Computed values

Compound, Space group, System, Theory, Remark, Defect formation energy [eV]
Mg2Zn4SSe5, P3m1, "neutral Zn-on-Mg antisite (site 1 of 2), 48-atom cell, from the pure elements", HSE06, doubtful: it includes the strain energy of another functional's geometry, 1.02
HgSnS, P-1, "neutral S interstitial, 36-atom cell, from the pure elements", MS0, doubtful: it includes the strain energy of another functional's geometry, 0.39